DFT results

formula, space group, method, Drude plasma energy ħΩ_p [eV], root-mean-square Fermi velocity [×10⁵ m/s], resistivity–mean free path product (ρλ) [×10⁻¹⁶ Ω m²]
BaCu3S3, "Pm-3n, cubic", r²SCAN, 2.72, 4.36, 29.2